Computed values

Task: estimate the r2SCAN meta-GGA result for the (Ta_Hf + Zr_Hf) complex in monoclinic hafnium oxide (in the q = +1 charge state).
Answer: Bader partial charge q on one oxygen atom lying 0.9 Å from the defect center -1.32 e, O Bader charge averaged over 2 atoms located 2.2 Å from the center of the defect -1.27 e, Bader partial charge q on one oxygen atom lying 2.4 Å from the defect center -1.29 e, Bader partial charge q on one oxygen atom lying 2.7 Å from the defect center -1.35 e, Bader partial charge q on one oxygen atom lying 2.8 Å from the defect center -1.34 e and Bader partial charge q on one oxygen atom lying 2.9 Å from the defect center -1.33 e